Simulation summary

[PBE0-D3(BJ)] the gas-phase reaction GeMe3(NEt2) → GeMe3(NHEt) + C2H4 (remark: not checked against measurements): one-step enthalpy of the transition state relative to the reactants at 298 K = 252.1 kJ/mol, molar entropy of activation for one step at 298 K and 1 bar = -5 J/(mol K)